Calculated properties

- amorphous In-Zn oxide (In:Zn = 5:1), In atom (bonded to 5 O; 3.71 Å from the defect) at an O vacancy (charge +2; the missing O was bonded to 3 In and 1 Zn; nearest metals Zn at 2.1 Å, In at 2.4 Å, In at 2.5 Å, In at 2.6 Å and In at 3.1 Å): r2SCAN (remark: not checked against measurements; a learned potential made the glass; without the cell's charged background, about 0.2 eV higher per unit of positive charge; with the core hole its sign may differ) initial-state ΔBE(In 1s) vs. the In mean in the defect-free film 0.20 eV, In 1s BE shift (initial state only, same atom, defective minus pristine) 0.13 eV
- amorphous indium gallium zinc oxide with an atomic ratio of In:Ga:Zn = 2:1:2, In atom (bonded to 5 O; 2.97 Å from the defect) at an O vacancy holding one H (charge +1; as H on metal; the missing O was bonded to 1 In, 1 Ga and 1 Zn; nearest metals Ga at 1.9 Å, Zn at 2.2 Å, Zn at 2.7 Å, In at 3.0 Å and Ga at 3.7 Å): HSE06 on r2SCAN geometries (remark: such values missed their lab check, which had only other elements; a learned potential made the glass) ¹¹⁵In C_Q 205 MHz
- Nb4N3 (space group I4/mmm), Cl trapped at a vacancy of N, the lowest of the inequivalent N sites, Cl next to 6 Nb and 8 N: PBEsol on rescaled r2SCAN geometries (remark: not checked against measurements; includes the vacancy's move to another kind of site) interstitial Cl–vacancy binding energy without zero-point correction (positive = attractive) 0.91 eV, energy released when the vacancy captures an interstitial Cl atom (positive if exothermic, with r²SCAN zero-point correction) 0.91 eV
- amorphous gallium zinc oxide with an atomic Ga:Zn ratio of 1:2, O atom (of a hydroxyl; neighbours Ga at 1.94 Å (which has 3 O), Zn at 2.10 Å (4 O), Zn at 2.12 Å (4 O); H at 0.981 Å; 0.98 Å from the defect) at interstitial H (charge -1; as a hydroxyl; nearest metals Zn at 2.4 Å, Zn at 2.5 Å, Ga at 2.6 Å, Zn at 2.7 Å and Ga at 3.2 Å): HSE06 ΔSCF on r2SCAN geometries (remark: a learned potential made the glass; the structure isn't a minimum in HSE06; metals trap two of the electrons, and in HSE06 such forms are almost never as stable as charge +1; includes a lasting rearrangement of the glass; without the cell's charged background, about 0.2 eV higher per unit of positive charge) E$_B$(O 1s) − ⟨E$_B$(O 1s, defect-free film)⟩ 1.36 eV
- ZnF2(101), reaction Zn* + 2 F* + 2 Hhfac(g) → Zn vacancy + Zn(hfac)2(g) + 2 HF(g) at a top Zn atom (originally bonded to 5 F), 1.32 nm² cell: ωB97M-V//r2SCAN+rVV10 (remark: r2SCAN+rVV10 missed its lab check on which materials etch; a structure isn't fully relaxed) energy change of the overall reaction per etched atom 2.28 eV
- thermal ALD of ScSi on Sc/Si-terminated ScSi(010) (axes c < a < b) from Sc(N(CH3)2)3, then Si2Cl6, then H2, doses: 10 Pa for 2 s then 100 Pa for 10 s then 100 Pa for 10 s, with 5 s purges: a mean-field microkinetic model on rev-vdW-DF2 (worse than guessing on published processes) (remark: this model missed its lab check; the model has no silicide that is richer in Si; growth from the precursor alone may be false; the model has no sink for the precursor's carbon, so any that stays limits growth; some by-products' volatility is assumed; no growth of ScSi, with solid SiC favoured; that may be false, as this functional puts deposition too far uphill) net growth per cycle (GPC) of Sc at 100 °C 0.00 atoms/nm², net growth per cycle (GPC) of Sc at 300 °C 0.0057 atoms/nm²
- amorphous indium gallium zinc oxide with an atomic ratio of In:Ga:Zn = 10:1:1, defect-free, quenched sample 6: HSE06 ΔSCF on r2SCAN geometries (remark: such values missed their lab check; a learned potential made the glass) Δ[E$_B$(O 1s) − E$_B$(In 3d)] (mean binding energies, relative to crystalline In$_2$O$_3$) -0.07 eV, avg. O 1s − Ga 2p BE separation shift (sample minus β-Ga$_2$O$_3$ crystal) -0.54 eV, Δ[E$_B$(O 1s) − E$_B$(Zn 2p)] (mean binding energies, relative to crystalline ZnO) -0.44 eV
- CH$_2$N(CH$_2$)CH$_2$ on Pt(111): rev-vdW-DF2 d$_{min}$(C–Pt), adsorbate C to surface Pt 2.11 Å, intra-adsorbate C–N bond length 1.42 Å
- single Ta adatom on bare W-terminated WC(0001): RPBE (remark: the same calculation in r2SCAN+rVV10 missed its lab check on barriers) E$_a$ for hopping along the fast-diffusion direction 0.377 eV
- bare w-ZnO(10$\bar{1}$0), ordered monolayer of the carboxylic acid C13H26O2 (R-COOH → RCOO* + H*, R = dodecyl, H* on a surface anion), 3.98 molecules per nm², 2 per cell: optB88-vdW on rev-vdW-DF2 geometries (remark: this kind of calculation missed its lab check; such changes were mostly too negative) ΔWF upon coating (vacuum-level offset, band bending not included) -0.64 eV
- Si-N bond breaking by acid hydrolysis (H$_3$O⁺ in water, Si3N4 cluster model SiF$_3$-NHSiH$_3$), 2 further explicit waters, etchant at 1 mol/L, associative path: PBE0-D3(BJ)/SMD//B3LYP-D4 (remark: this method missed its lab check; ωB97M-V's Si-N barriers are far below those from measured etch rates) largest free energy barrier at 25 °C measured from the reactants or any preceding minimum 53.1 kJ mol⁻¹, log10 of the per-bond transition state theory rate in s⁻¹ at 25 °C in 1 M etchant 3.5
- amorphous indium gallium oxide with an atomic In:Ga ratio of 1:2, O atom (neighbours Ga at 1.90 Å (which has 4 O), Ga at 2.02 Å (5 O), In at 2.04 Å (4 O); 3.97 Å from the defect) at an O vacancy (charge +2; the missing O was bonded to 3 Ga; nearest metals Ga at 2.1 Å, Ga at 2.4 Å, Ga at 2.5 Å, In at 3.2 Å and Ga at 3.3 Å): r2SCAN ΔSCF (remark: not checked against measurements; a learned potential made the glass; without the cell's charged background, about 0.2 eV higher per unit of positive charge) E$_B$(O 1s) − ⟨E$_B$(O 1s, defect-free film)⟩ 0.22 eV
- underdense amorphous InGaZnO$_4$ of density 4.75 g/cm³, O atom (neighbours Ga at 1.83 Å (which has 3 O), In at 2.03 Å (5 O), Zn at 2.10 Å (4 O); 3.14 Å from the defect) at an O vacancy (charge 0; the missing O was bonded to 1 In, 1 Ga and 1 Zn; nearest metals In at 1.6 Å, Ga at 1.7 Å, Zn at 1.8 Å, In at 3.7 Å and Zn at 4.0 Å), 1 eV broadening, energy scale calibrated to ZnO's measured peak: r2SCAN with half a core hole (remark: such values missed their lab check; a learned potential made the glass) oxygen K-edge photoabsorption onset (defined by σ reaching 0.25 Mb) 530.48 eV, intensity-weighted mean energy of the O K-edge absorption (528–548 eV) 538.61 eV, E$_{peak}$ (O K-edge XAS, peak 1 of 3) 531.3 eV, O K-edge NEXAFS peak energy (2nd peak out of 3) 536.8 eV, photon energy at the 3rd of 3 O K-edge absorption maxima 539.2 eV
- regular Si-O bond adjacent to the SiO$_2$/4H-SiC(11$\bar{2}$0) interface, 0.2 Å into the 4H-SiC from interface 1, total charge 0, reaction: Si-O + H2O → Si-OH + H-O: RPBE (remark: one path at one site in one model; may include a change elsewhere in the stack; not checked against measurements) E$_{IS}$ − E(site⁰) − E(H$_2$O, gas) 0.36 eV, energy at the top of the minimum-energy path relative to the unreacted neutral site and isolated H$_2$O 3.91 eV
- protolytic ligand substitution of Ti(CH$_3$)Cl$_3$(g) with CH$_3$CH(CH$_3$)OH(g) that produces Ti(CH$_3$CH(CH$_3$)O)Cl$_3$(g) and releases CH$_4$(g): transition-state theory with Eckart tunneling on ωB97M-V//ωB97X-D3(BJ) (remark: this method missed its lab check on rates) base-10 logarithm of the high-pressure-limit probability of reaction per collision at 100 °C -11.1, base-10 logarithm of the high-pressure-limit probability of reaction per collision at 200 °C -10.2, base-10 logarithm of the high-pressure-limit probability of reaction per collision at 300 °C -9.6, base-10 logarithm of the high-pressure-limit probability of reaction per collision at 400 °C -9.2
- amorphous indium zinc oxide with an atomic In:Zn ratio of 1:1, O atom (bonded to 3 In and 1 Zn at 1.98 to 2.24 Å), defect-free, quenched sample 6: r2SCAN with semicore states (remark: such values missed their lab check; a learned potential made the glass) electric quadrupole coupling constant C_Q of the O-17 nucleus 2.44 MHz
- (001)-oriented monoclinic HfO$_2$ on amorphous SiO$_2$, O atom (bonded to 4 Hf at 2.17 to 2.22 Å; 3.2 Å from the defect's centre; 2.6 Å into the monoclinic HfO2 from the interface) at an O vacancy (charge +1; spin moment 1 μB; 0.8 Å into the monoclinic HfO2 from the interface) in a stack: PBEsol ΔSCF on HSE06 geometries (remark: atoms' shifts narrowly missed their lab check; one small model of the interface) initial-state O 1s binding-energy shift with respect to the mean peak position inside the monoclinic HfO$_2$ without the defect 0.37 eV, final-state (screening) contribution to the O 1s binding-energy shift with respect to the mean peak position inside the monoclinic HfO$_2$ without the defect 0.00 eV
- amorphous gallium zinc oxide with an atomic Ga:Zn ratio of 2:1, Ga atom (neighbours O at 1.81, 1.83, 1.86 and 1.87 Å; nearest metal Zn at 3.13 Å; 6.2 Å from the defect) at an O vacancy holding one H (charge 0; as H on metal; the missing O was bonded to 2 Ga and 1 Zn; nearest metals Ga at 1.8 Å, Ga at 1.8 Å, Zn at 2.2 Å, Ga at 3.0 Å and Zn at 3.1 Å): HSE06 on r2SCAN geometries (remark: a learned potential made the glass; this form is never the stable one in HSE06) s-orbital spin population in the atom's PAW sphere 0.002 electrons, p-electron spin moment of the atom within its PAW sphere 0.002 electrons, atomic d spin population ρ$_d$ within the PAW radius 0.000 electrons
- ZrCl$_4$ on fluorinated α-Al$_2$O$_3$(1$\bar{1}$02) (8.2 terminal and 8.2 bridging F per nm²), coverage 0.82 per nm², intact: rev-vdW-DF2//r2SCAN+rVV10 (remark: not checked against measurements; partly dissociated, with a bond stretched by over 18%; the surface is metastable, as it has a lower form; a bond of the surface opens) E$_{slab}$+ads − E$_{slab}$ − E$_{ads}$,free -1.57 eV
- hydroxylated α-cristobalite SiO$_2$(101) (single silanols, 4.9 OH/nm²), C atom (in a molecule with no bond to the surface; bonded to 3 H and N; one of 10 alike) of intact adsorbed Ta(NMe2)5, coverage 0.61 per nm²: r2SCAN ΔSCF on r2SCAN+rVV10 geometries (remark: not checked against measurements; at best metastable, as a reacted form is lower) core-level C 1s binding-energy shift relative to C bonded to 3 H and N in gaseous Ta(NMe2)5 -0.15 eV, initial-state part of the C 1s shift (relative to C bonded to 3 H and N in gaseous Ta(NMe2)5) 0.34 eV, final-state (screening) part of the C 1s shift (relative to C bonded to 3 H and N in gaseous Ta(NMe2)5) -0.49 eV
- bare Si0.5Ge0.5(100), with buckled dimers (p(2×2)), C atom (bonded to H and 2 C; one of 3 alike) of intact adsorbed pyridine, coverage 0.82 per nm²: r2SCAN ΔSCF on r2SCAN+rVV10 geometries (remark: not checked against measurements; one random arrangement of the alloy; less sure, as electrons probably drifted into a level that the hole pulls down) ΔE$_B$(C 1s) vs. C bonded to H and 2 C in pyridine gas, averaged over 3 such atoms -0.37 eV, final-state (screening) part of the C 1s shift (relative to C bonded to H and 2 C in gaseous pyridine, a mean over 3 such atoms) -2.16 eV
- bixbyite In2O3 (space group Ia-3), Al on In's site next to Zn on In's site, charge 0, spin 1/2, on the In site with 6 O at a mean 2.18 Å and the In site with 6 O at a mean 2.19 Å, about C1 symmetry, nucleus: Al with 6 O at 1.91 to 2.02 Å, part of the defect, 1.99 Å from the atom with the most spin: DD-PBE0 on HSE06 geometries (remark: a lower, rearranged state exists) ²⁷Al nuclear quadrupole coupling constant (NQCC) 4.45 MHz, net unpaired spin inside the atomic Voronoi polyhedron -0.009 electrons
- polar orthorhombic (Pca21) Hf0.5Zr0.5O2 with Y on 6.25% of the cation sites and Ta on 6.25% of the cation sites, (001) film at 0% biaxial strain, one quasi-random Hf14Zr14Y2Ta2O64 cell, uniform polarization reversal with the polar and spacer layers swapping roles: r2SCAN+rVV10 cell volume per cation at the saddle point 33.72 Å3, computed band gap (at the transition state) 4.4 eV
- reaction TiCpCl3(g) + 2 SiHCl3(g) + 2 H2(g) → TiSi(s) + SiCl4(g) + CpH(g) + 5 HCl(g): optB88-vdW//rev-vdW-DF2 (remark: this method missed its lab check, putting depositions too far uphill) reaction energy (electronic) 5.22 eV, ΔG$_{rxn}$ (200 °C, each gas at 1 bar) 3.96 eV, ΔG$_{rxn}$ (300 °C, each gas at 1 bar) 3.70 eV, ΔG$_{rxn}$ (400 °C, each gas at 1 bar) 3.44 eV
- single-layer WSe$_2$ with an amorphous HfO$_2$ overlayer, O atom (bonded to 3 Hf at 1.97 to 2.20 Å; 5.0 Å from the defect's centre; 3.3 Å into the amorphous HfO2 from the interface) at a Se vacancy with added 2 F (charge -2; 1.2 Å into the monolayer WSe2 from the interface) in a stack: HSE06 on HSE06+D3(BJ) geometries (remark: one small model of the interface) oxygen partial atomic charge (IAO scheme, ground state) -0.78 e
- amorphous In-Ga-Zn oxide (In:Ga:Zn = 1:3:6), Zn atom (bonded to 3 O; to 4 O without the defect; 1.88 Å from the defect) at an O vacancy (charge 0; the missing O was bonded to 4 Zn; nearest metals Zn at 1.6 Å, Zn at 1.8 Å, Zn at 1.9 Å, Zn at 2.6 Å and Ga at 3.5 Å): HSE06 on r2SCAN geometries (remark: such values missed their lab check; a learned potential made the glass) ⁶⁷Zn NMR quadrupolar coupling parameter C_Q -13.2 MHz
- amorphous Nb2O5, reaction Nb-O + H2 → Nb-H + H-O of one molecule with one Nb-O bond, mean over 3 typical bonds: rev-vdW-DF2 on r2SCAN+rVV10 geometries (remark: barely checked against measurements; a learned potential made the glass; probably about 0.2 eV too low, to judge by coupled cluster on molecules; the search is unsure in glasses with a metal; reducing the cations instead may be far more favourable; at some sites the attacked bond doesn't fully break; at some sites a higher saddle may lie on the way) transition-state energy relative to the gas-phase molecule and pristine glass 1.77 eV
- amorphous gallium zinc oxide with an atomic Ga:Zn ratio of 5:1, O atom (neighbours Ga at 1.86 Å (which has 4 O), Ga at 1.89 Å (4 O), Zn at 1.99 Å (4 O); 2.47 Å from the defect) at an O vacancy (charge +2; the missing O was bonded to 2 Ga and 1 Zn; nearest metals Zn at 2.1 Å, Ga at 2.4 Å, Ga at 2.6 Å, Ga at 2.9 Å and Ga at 3.2 Å), 1 eV broadening, energy scale calibrated to ZnO's measured peak: r2SCAN with half a core hole (remark: such values missed their lab check; a learned potential made the glass) oxygen K-edge photoabsorption onset (defined by σ reaching 0.25 Mb) 532.81 eV, intensity-weighted mean energy of the O K-edge absorption (528–548 eV) 538.91 eV, E$_{peak}$ (O K-edge XAS, peak 1 of 2) 535.7 eV, O K-edge NEXAFS peak energy (2nd peak out of 2) 542.0 eV
- Ru(0001)-(2×2) with 0.25 ML of O in hcp sites, surface Ru atom (bonded to H and 9 Ru; 1.2 Å below the adsorbate-free surface's top heavy atom; one of 2 alike) beside intact adsorbed Hf(NEtMe)4, coverage 0.57 per nm²: r2SCAN+rVV10 ruthenium–hydrogen bond length 1.94 Å, minimum bond distance r$_{min}$(Ru–Ru) 2.56 Å, length of the longest ruthenium–ruthenium bond 2.75 Å
- aqueous HF/H$_3$PO$_4$ etching of the Si–O bond of Si(OH)$_3$-OB(OH)$_2$ (borosilicate glass cluster model), 3 further explicit waters, etchant at 1 mol/L, its parts already together, associative path: LC-ωPBE-D3(BJ)/SMD//B3LYP-D4 (remark: this method missed its lab check) free energy of the pre-reaction complex with respect to the isolated reactants at 25 °C 19.9 kJ mol⁻¹, Gibbs activation energy ΔG‡ of TS1 measured from the separate reactants (2 H transfers with formation of the Si-F bond, 25 °C) 66.7 kJ mol⁻¹, G(first intermediate, adduct) − G(separated reactants) at 25 °C 21.2 kJ mol⁻¹, ΔG of TS2 vs. separated reactants (H transfer, 25 °C) 30.9 kJ mol⁻¹, Gibbs free energy of the second intermediate (adduct) relative to the separated reactants at 25 °C 18.0 kJ mol⁻¹, Gibbs free energy of the third intermediate (adduct) relative to the separated reactants at 25 °C 23.7 kJ mol⁻¹
- gas-phase formation of ZnHCl and SiCl(CH$_3$)$_3$ from ZnCl$_2$ and SiH(CH$_3$)$_3$ via ligand exchange: PW6B95-D3(BJ)//ωB97X-D3(BJ) (remark: not checked against measurements) Δ‡H at 298 K (singlet PES, referenced to separated reactants) 72.0 kJ mol⁻¹
- 4-atom Mg cluster adsorbed on H-passivated Si(100)-2×1, one H bonded to every dimer atom, unreacted with the surface: r2SCAN+rVV10 (remark: this method missed its lab check; rests on an intact structure that is metastable against reacting with the surface) total energy difference, heaped or upright configuration minus flat-lying configuration 0.27 eV